Au-Al compound Au3Al (Immm, no. 71)
functional: r2SCAN meta-GGA
elastic modulus c44: 21.6 GPa
elastic modulus c55: 44.3 GPa
elastic modulus c66: 59.3 GPa

In2Se (indium selenide) (P-3m1, no. 164)
functional: r2SCAN+rVV10
K0: 36 GPa